Calculated properties

Within DFT (LDA), Rb2Na2HgAs2 (R-3m) is found to have a calculated band gap of 0.6 eV.
TiRhCuGa (F-43m) ((111) biaxial strain, ε = -2.4%) was studied in DFT-HSE06, where its calculated band gap equals 0.0 eV.